{"compound": "Bi2 Ir2 O7", "space_group": "Fd3̄m", "system": "+1.5% biaxial strain in the (111) plane", "method": "LAK", "optical reflectivity at a wavelength of 589 nm [%]": 12.81, "refractive index at 589 nm": 2.098, "imaginary part of the refractive index at 589 nm": 0.167, "refractive index at 193 nm": 1.612, "imaginary part of the refractive index at 193 nm": 1.628}
{"compound": "ScSbSTe2", "space_group": "Imm2", "method": "OFR2", "mean density of states in a window of roughly ±0.2 eV centred on EF [states/eV per atom]": 0.451}
{"compound": "Ag4 Bi3 Cd4 Sb1", "space_group": "I4mm", "method": "PET-OMAD-S (machine-learned potential)", "remark": "without LO-TO splitting", "maximum zone-center phonon frequency (no LO-TO splitting) [1/cm]": 130}
{"compound": "BaPdAs", "space_group": "P-6m2", "method": "GW (G0W0@PBEsol)", "calculated bandgap energy [eV]": 0.00}
{"compound": "Ba1 Bi1 H1 Zn1", "space_group": "P3m1", "method": "HSE06", "remark": "doubtful: it includes the strain energy of another functional's geometry", "formation energy from the elements [eV per atom]": -0.67}
{"compound": "Al1 Ba1 La1 O4", "space_group": "Imma", "method": "r2SCAN", "average volume per atom [Å³ per atom]": 15.8}
{"compound": "Mg1 Pb3 Se4", "space_group": "R3̄m", "system": "+1.5% uniaxial strain along [1-100]", "method": "PET-OMAD-S (machine-learned potential)", "average volume per atom [Å³ per atom]": 26.5}
{"compound": "Hf1 O6 Zr2", "space_group": "P3̄m1", "method": "PBEsol", "formation energy from the elements [eV per atom]": -3.51}